Simulation summary

When a shorted capacitor of polar (Pca21) Hf0.5Zr0.5O2 (001) between Ti-ended TiN(111) electrodes (8 cation planes thick, ordered alloy, rock-salt TiN strained to fit the film, abrupt single-domain model, polarization counted from cubic fluorite, polarized from bottom to top, with one O vacancy in the outermost layer at the bottom interface, one per 79 Å², neutral cell) is calculated with PBEsol with a finer k-mesh on r2SCAN+rVV10 geometries (remark: not checked against measurements; the film became distorted at an interface), the VFE (uncorrected, relative to O₂ at 0 K) is 5.54 eV.

When the Mo/o-Hf₀.₅Zr₀.₅O₂/Mo stack in short circuit ((001)-oriented Pca2_1 film, (110)-oriented metal) (8 cation planes thick, ordered alloy, bcc Mo strained to fit the film, abrupt single-domain model, polarization counted from cubic fluorite, polarized from bottom to top, with one O vacancy between cation planes 4 and 5 from the bottom, on a site that is threefold in the bulk, one per 79 Å², neutral cell) is calculated with RPBE on r2SCAN+rVV10 geometries (remark: not checked against measurements), the VFE (uncorrected, relative to O₂ at 0 K) is 5.82 eV.